DFT results

crystal	symmetry	case	method	near-Fermi-level density of states (DOS, window half-width ≈ 0.4 eV) [states/eV per atom]
Al3GaW3Ge2	C2	neutral carbon in an interstitial position (C(i)), 27-atom host supercell	vdW-DF3-opt1	0.386
In3RhIrTi3	P-6	neutral rhodium antisite on the indium site (RhIn), 24-atom host supercell	DFT (LDA)	0.713